When WMoSSe3 (Pmn21) is calculated with PBE+D3(BJ) (remark: without LO-TO splitting), the highest zone-center phonon is 399 cm⁻¹.